Task: estimate the HSE06 result for InSbSe2 (R-3m).
Answer: calculated band gap 0.00 eV

Task: estimate the r2SCAN+rVV10 result for a neutral missing Ag atom (V_{Ag}) in AgZnGaSe3 (silver zinc gallium selenide) (Cm, no. 8).
Answer: change of the net moment by a vacancy 0.00 μB

Q: What does r2SCANh give for ZrTi7Sn16O32 (I222)?
A: The formation energy is -2.22 eV per atom.

Task: estimate the r2SCAN result for the (10-10) surface of ReB2-type WB2 (P63/mmc).
Answer: work function 4.35 eV

Q: What does r2SCAN give for BaLu7Nb8C16 (barium lutetium niobium carbide) (P-1, no. 2) (spin-restricted)?
A: The volume is 13.0 Å³ per atom.

Q: What does revTPSS give for Mo2Si (molybdenum silicide) (I4/mcm, no. 140)?
A: The net magnetic moment is 0.00 μB per atom.

Task: estimate the r2SCAN result for Ba(O2)2 (C2/c, no. 15).
Answer: volume 14.4 Å³ per atom

Task: estimate the r2SCAN result for the (101) surface plane of LaNiGa2 intermetallic (Cmmm, no. 65) (spin-restricted).
Answer: surface energy 1.27 J/m²